Computed values

- Ga₂AlN₃ [Imm2]: r²SCAN flatness of the equilibrium shape 1.065
- ordered ZnTe₀.₈Se₀.₂ [P3m1]: r2SCAN+rVV10 flatness of the equilibrium shape 1
- Cs₃Hg₆Bi [R3m]: r2SCAN+rVV10 flatness of the equilibrium shape 1.001, mean surface energy of the equilibrium shape 0.30 J/m²
- Ni₂MnTe₃ [P2₁/m]: r²SCAN flatness of the equilibrium shape 3.708, share of the equilibrium shape on its main form of face 69 %
- Ag2ZrF7 [C2/c]: r2SCAN+rVV10 flatness of the equilibrium shape 1.29, share of the equilibrium shape on its main form of face 36 %